First-principles data

## C interstitial near the interface of SiO2 on both c-plane faces of 4H-SiC (model no. 3), d = 4.8 Å into a-SiO2, interface 1 (4H-SiC Si face, (0001)), 1O+1Si bonded at charge +2, 1O+2Si bonded at charge -2
HISS results
remark: one site in one model; shallow levels aren't counted; includes a wider rearrangement of the stack; the defect moves or rebonds away from this site; its depth differs with its charge
favored charge state with the Fermi energy at the 4H-SiC VBM: 2 e
stable charge state for E_F at the 4H-SiC conduction band minimum: 0.00 e